Ce2Te4O11Cl2 in P-1, triclinic by HSE06 => calculated bandgap 2.80 eV